LDA predicts that NaSr3Sb2H [Immm] has a hole mass (harmonic mean over directions) of 0.258 m_e.
r2SCAN gives a neutral interstitial carbon atom in ScMnGe [P31m] (27-atom supercell) a largest shift of a host atom of 0.203 Å.